When an N vacancy near the Si3N4/Al0.25Ga0.75N interface, polar faces of Al0.25Ga0.75N (1.4 Å into the amorphous Si3N4 from interface 2, the N face, (000-1), of Al0.25Ga0.75N against Si3N4, at a site bonded to 3 Si) is calculated with HISS (remark: one site in one model; a metastable level in HSE06; not converged with the cell's size; the same calculation in HSE06 missed its lab check), the trap energy ET − EV for the 0/-1 transition, with respect to the Al0.25Ga0.75N valence band is 2.82 eV.